Computed values

MoTi₂Sb(110) surface (P4/mmm, tetragonal), 12.0 Å thick layer
functional: r2SCAN
mean density of states in a window of roughly ±0.2 eV centred on E_F: 0.817 states/eV per atom

GaIr₂W, (110)-cut slab, thickness ~10 Å, Al replacing the outermost Ga atoms
functional: r2SCAN
mean density of states in a window of roughly ±0.2 eV centred on E_F: 0.587 states/eV per atom

Ni₃Fe₂Mn(101) surface (P4/mmm, tetragonal), 9.5 Å thick layer
functional: SCAN+rVV10
mean density of states in a window of roughly ±0.2 eV centred on E_F: 0.606 states/eV per atom
spin polarisation of the electronic states near the Fermi level: -40.06 %
largest on-site spin moment: 3.815 Bohr magnetons

ZrSc₂N₃, (001)-cut slab, t_film ≈ 10 Å, surface ∥ parent {110}_cubic
functional: PBEsol
mean density of states in a window of roughly ±0.2 eV centred on E_F: 0.274 states/eV per atom

Zr3O (P6322), (11-20) surface, 11.2 Å film
functional: r2SCAN
mean density of states in a window of roughly ±0.2 eV centred on E_F: 0.780 states/eV per atom

Pb₂AlZr₅(101) surface (I4/mcm, tetragonal), 7.4 Å thick layer
functional: r2SCAN
mean density of states in a window of roughly ±0.2 eV centred on E_F: 0.958 states/eV per atom

WTa₂TiN₄ (P3m1, trigonal)
functional: v2-sregTM
mean density of states in a window of roughly ±0.2 eV centred on E_F: 0.253 states/eV per atom

Hf2ZnSi (P21/m), (010) surface, 9.2 Å film
functional: BEEF-vdW
mean density of states in a window of roughly ±0.2 eV centred on E_F: 0.855 states/eV per atom